DFT results

compound & symmetry & system & theory & result \\
\hline
C4H2N2Se4 & P2_1/c & at 4.5 GPa & r2SCAN+rVV10 & average DOS within approximately ±0.4 eV of the Fermi level 0.248 states/eV per atom \\
Mg2SiTe4 & I-42m & - & optPBE-vdW & mean atomic volume 35 Å³/atom \\